Computed values

At the LAK on r²SCAN geometries level, an In atom (bonded to 6 O; 3.42 Å from the defect) at interstitial H (charge -1; as H on metal; nearest metals Ga at 1.6 Å, Ga at 1.6 Å, Ga at 2.5 Å, Ga at 3.1 Å and Ga at 3.3 Å) in amorphous In-Ga-Zn oxide (In:Ga:Zn = 1:4:1) (remark: such values missed their lab check, which had only other elements; a learned potential made the glass; usually not the lowest form at this charge; includes a lasting rearrangement of the glass) shows a ¹¹⁵In NQCC (C_Q) of 234 MHz.
According to LAK on r²SCAN geometries, an In atom (bonded to 6 O; 3.68 Å from the defect) at an O vacancy with one H 3.8 Å away (charge -1; as H on metal; the missing O was bonded to 3 In and 1 Zn; the metals nearest to the vacant site are Zn at 1.8 Å, In at 1.8 Å, In at 2.2 Å, Zn at 2.9 Å and In at 3.2 Å) in amorphous indium zinc oxide with an atomic In:Zn ratio of 2:1 (remark: such values missed their lab check, which had only other elements; a learned potential made the glass; it may ionize in a larger cell; metals trap two of the electrons, and in HSE06 such forms are almost never as stable as charge +1) has a ¹¹⁵In NQCC (C_Q) of 211 MHz.
According to LAK on r²SCAN geometries, an In atom (bonded to 5 O and 1 H; to 6 O without the defect; 1.96 Å from the defect) at an O vacancy holding one H (charge -1; as H on metal; the missing O was bonded to 2 In and 2 Zn; nearest metals Zn at 1.9 Å, In at 2.1 Å, In at 2.3 Å, Zn at 2.7 Å and Zn at 3.2 Å) in amorphous In-Zn oxide (In:Zn = 1:2) (remark: such values missed their lab check, which had only other elements; a learned potential made the glass; it may ionize in a larger cell; metals trap two of the electrons, and in HSE06 such forms are almost never as stable as charge +1) has a ¹¹⁵In NQCC (C_Q) of -108 MHz.
At the LAK on r²SCAN geometries level, an In atom (bonded to 5 O; 2.74 Å from the defect) at an O vacancy with one H 3.4 Å away (charge +1; as H on metal; the missing O was bonded to 1 In and 3 Ga; the metals nearest to the vacant site are Ga at 1.8 Å, Ga at 2.0 Å, Ga at 2.2 Å, In at 2.7 Å and Ga at 3.3 Å) in amorphous indium gallium oxide with an atomic In:Ga ratio of 1:2 (remark: such values missed their lab check, which had only other elements; a learned potential made the glass) shows a ¹¹⁵In NQCC (C_Q) of 245 MHz.